| crystal | space group | system | method | remark | result | expt. |
|---|---|---|---|---|---|---|
| rhombohedral CaNd3Sc4Te8 | R3m, No. 160 | - | r2SCAN | - | width of the photon-energy interval showing hyperbolic behaviour 0.00 eV; C* value in CIELAB colour space 12; lightness in CIE L*a*b* colour space 53; a* value 10; b* value -6; lowest of the three principal plasma energies 1.08 eV | - |
| monoclinic ordered BeGe0.5Si0.5N2 | Pc, No. 7 | - | HSE06 | - | V/N 8.7 Å³/atom | - |
| monoclinic FeSbO4 | P21/c, No. 14 | - | Boltzmann equation in r2SCAN+U | without scattering by spins | κL,max/κL,min at 300 K from the r²SCAN+U phonon BTE 1.36; minimum over directions of the lattice thermal conductivity κl at 300 K from Boltzmann transport using r2SCAN with a Hubbard U correction 17.56 W/m·K; average lattice thermal conductivity at 300 K (r2SCAN+U) 19.8 W/m·K | - |
| trigonal LiYMgF6 | P312, No. 149 | - | r2SCAN | - | net spin moment 0.00 Bohr magnetons per atom | - |
| rhombohedral Rb4ZnP2 | R-3m, No. 166 | temperature: 300 | Boltzmann equation in r2SCAN | - | κl,avg at T = 300 K (r²SCAN) 0.95 W/m·K; r2SCAN BTE phonon thermal conductivity κph in the direction of poorest heat conduction at 300 K 0.80 W/m·K; κph anisotropy ratio (max/min, 300 K, r2SCAN-BTE) 1.28; mean relative phonon linewidth at 300 K (BTE, r2SCAN) 4.58 %; wave-like tunneling fraction of the lattice thermal conductivity at 300 K from the Boltzmann transport equation with r2SCAN 10.08 % | - |
| tetragonal PbGaSbO6 | P42nm, No. 102 | temperature: 300, bands: hse06, carriers: electrons, doping: 19 | r2SCAN's bands fitted to HSE06's (with spin-orbit coupling) | - | SOC-included HSE06 gap of the input bands 1.84 eV | - |
| B1 AgF | - | - | r2SCAN+rVV10 | - | formation energy -1.14 eV per atom | formation enthalpy -48.5 kcal/mol, or -1.05 eV/atom (NaCl type, 298 K) |
| orthorhombic Be2Ga2SnO7 | Cmc21, No. 36 | gap: own | MPB, on r2SCAN with the gap of HSE06 | - | min. wavelength for anomalous dispersion (negative β2) in a waveguide 654 nm | - |